DFT results

With AM05, we obtain for Y2PdCdAl4 (Amm2) (remark: doubtful: it includes the strain energy of another functional's geometry) an E_form of -0.54 eV per atom.
With vdW-DF3-opt1, we obtain for Mg2ScZrAu2In2 (P-4m2) (remark: doubtful: it includes the strain energy of another functional's geometry) an E_form of -0.47 eV per atom.